{"compound": "Ti2AlC", "space_group": "P63/mmc, hexagonal", "method": "r2SCAN", "formation energy [eV per atom]": -0.77}
{"compound": "Bi3ScS6", "space_group": "R-3, rhombohedral", "method": "AMSET without the carriers' screening of phonons (r²SCAN's bands fitted to HSE06's, with spin-orbit coupling)", "POP share of the total hole scattering rate at 900 K (pure crystal) [%]": 97, "AMSET peak σS² along the most favorable axis divided by σS² along the least favorable axis at equal p-type doping and 900 K": 1.4, "(S²σ)_max for hole doping along the highest-PF axis (AMSET, T = 900 K) [μW/(cm K²)]": 5.1, "AMSET electrical conductivity at 900 K for a hole concentration of 10¹⁹ cm⁻³ [S/cm]": 2, "AMSET-calculated mobility at 900 K for a hole concentration of 10¹⁹ cm⁻³ [cm2/V·s]": 1}
{"compound": "KLi4Mg2Bi2Sb", "space_group": "R3m, rhombohedral", "system": "temperature: 600, bands: hse06, carriers: electrons, doping: 19", "method": "AMSET without the carriers' screening of phonons (r²SCAN's bands fitted to HSE06's, with spin-orbit coupling)", "S (AMSET, ne = 10¹⁹ cm⁻³, T = 600 K) [μV K⁻¹]": -422, "maximum n-type power factor at 600 K (AMSET) [μW/(cm K²)]": 18.7, "peak n-type thermoelectric power factor S²σ at 600 K along the most favorable axis, from AMSET [μW/(cm K²)]": 27.4, "AMSET n-type PF_best/PF_worst at 600 K and the optimal doping for the best axis": 20.1, "maximum figure of merit zT under electron doping at 600 K using an assumed lattice thermal conductivity": 0.72}
{"compound": "Sc4C3", "space_group": "I-43d, cubic", "system": "(100) face", "method": "r2SCAN", "remark": "may be polar", "surface formation energy [J/m2]": 2.13}
{"compound": "PaNbO5", "space_group": "Pnma", "method": "r2SCAN", "mass per unit volume [g/cc]": 6.75, "energy relative to competing phases [meV atom⁻¹]": 8, "cohesive energy [eV per atom]": 7.24}
{"compound": "Nb7N8", "space_group": "Fm-3m, cubic", "method": "r2SCAN", "total magnetic moment per atom [μB/atom]": 0.00}
{"compound": "Ag2AsS3", "space_group": "Cm, monoclinic", "system": "(11-1) face", "method": "r2SCAN", "surface formation energy [J/m2]": 0.23}
{"compound": "Tb4YN3", "space_group": "R-3m, rhombohedral", "method": "r2SCAN", "remark": "4f moments left out", "maximum magnetic moment on an individual atom [Bohr magnetons]": 0.28, "μ0M [T]": 0.00, "absolute value of the spin polarization at EF [%]": 0.00, "E(lowest non-FM order) − E(FM) [meV per magnetic atom]": -10}
{"compound": "Li3BaYMg2Sb4", "space_group": "P3m1", "method": "r2SCAN", "formation energy [eV per atom]": -0.93}
{"compound": "YMg3Hf12C4N12", "space_group": "Im-3m", "method": "r2SCAN", "calculated electronic band gap [eV]": 0.00}
{"compound": "molybdenum tetraboride", "space_group": "Immm, orthorhombic", "system": "(110) face", "method": "r2SCAN", "WF [eV]": 5.12}
{"compound": "Fe2CrVO6", "space_group": "R3, rhombohedral", "method": "r²SCAN+U with independent particles and r²SCAN+U's gap", "spread in the absorption edge across light polarizations [eV]": 0.38, "ion-clamped dielectric constant within the independent-particle approximation (IPA)": 6.92, "absorption coefficient at 589 nm [per μm]": 2.46, "theoretical maximum solar cell efficiency for a film 30 nm thick [%]": 9.9}